According to DFT-PBE, Hf3TiO8 (P-4m2) has a computed Eg (direct) of 2.306 eV.

According to MACE-MPA-0 (machine-learned potential), Pb3GeSn2 (Cm, #8) has an incompressibility of 31 GPa.

At the DFT-PBE level, a 2D slab of GeSb2S4 (remark: doubtful: the gap is so narrow that the bands may be crossed or inverted) shows a computed electronic band gap of 0.04 eV.

According to PET-OMat-S (machine-learned potential), NbCo2Pt (P4/mmm) has an average volume per atom of 13.4 Å^3/atom.